First-principles data

At the PBEsol level, AlInN<sub>2</sub> in No. 26 shows a G<sub>Hill</sub> of 79.69 GPa, a Hill Young's modulus E<sub>H</sub> of 206.1 GPa, a Poisson's ratio (Voigt–Reuss–Hill average) of 0.293, a Vickers hardness (empirical model) of 12.03 GPa and a v<sub>L</sub> (polycrystal) of 7.017 km/s. At the MS1 level, Al<sub>6</sub>O<sub>12</sub>W in No. 148 (remark: doubtful) shows a harmonic mean of the directional hole effective masses of 1.010 m₀. At the LDA level, Mg2CdC3N6 in C2/m shows a mean atomic volume of 11.1 Å³/atom. At the HSE06 level, CaHN in No. 107 (at the lattice parameters of SrHN) shows a computed minimum direct band gap of 2.625 eV. According to r2SCANh, GaN<sub>4</sub>ScY<sub>2</sub> in No. 65 has a computed minimum direct band gap of 1.698 eV. According to DD-PBE0, CdMgS<sub>4</sub>Zn<sub>2</sub> in No. 121 (uniaxial [110] strain of +0.75%) has a computed energy band gap of 3.50 eV. At the MACE-MPA-0 (machine-learned potential) level, Ti6GaO in R-3 shows a formation energy from the elements of -0.82 eV atom⁻¹. At the EAM (force field) level, CuMoPt<sub>2</sub> in No. 123 shows an elastic stiffness c44 of 74.36 GPa, a Poisson's ratio (Voigt–Reuss–Hill average) of 0.388, a v<sub>L</sub> (polycrystal) of 4.024 km/s, a polycrystalline transverse sound velocity of 1.723 km/s and a Θ<sub>D</sub> (elastic) of 238.7 K. According to HISS, GaHf<sub>2</sub>Mn<sub>3</sub> in No. 166 (under biaxial strain of +1% in the (0001) plane) has a min. optical phonon freq. at Γ (imag. as negative) of 103.6 cm-1. According to HSE06, GaKO<sub>2</sub> in No. 122 has a computed minimum direct band gap of 4.846 eV. At the r2SCAN level, TaWTi2C4 in R3m shows an a of 3.090 angstrom, a lattice constant c of 30.29 angstrom, a calculated density of 10.11 g/cm^3 and an average distance from each atom to its closest neighbor of 2.178 angstrom. According to PBEsol, AlGaS<sub>2</sub>Se in No. 8 (under biaxial strain of +1% in the (100) plane) has a min. optical phonon freq. at Γ (imag. as negative) of 83.97 cm-1, a relative permittivity ε<sub>r</sub> (electronic contribution, averaged over directions) of 6.049 and a directionally averaged long-wavelength refractive index of 2.459. At the HSE06 level, Pb2CdSnS4 in R3m shows a computed minimum direct band gap of 0.766 eV. According to B3PW91, Ba<sub>2</sub>H<sub>4</sub>Pt in No. 139 has a computed energy band gap of 2.83 eV. According to r2SCAN+SOC, HfNV<sub>2</sub> in No. 129 (at the lattice parameters of HfTa<sub>2</sub>N) (remark: doubtful) has a near-Fermi-level density of states (DOS, window half-width ≈ 0.2 eV) of 0.539 states/eV per atom, a highest spin magnetic moment among all atomic sites of 2.040 μ_B and a maximum absolute site-resolved orbital moment m<sub>orb</sub> of 0.037 μ_B. At the r2SCAN level, Li<sub>6</sub>OTe<sub>2</sub> in No. 164 shows a calculated density of 3.517 g/cm^3, an average distance from each atom to its closest neighbor of 2.138 angstrom, an a of 6.033 angstrom, a lattice constant c of 4.687 angstrom and a mean radius of the first coordination shell around the lithium site of 1.919 angstrom.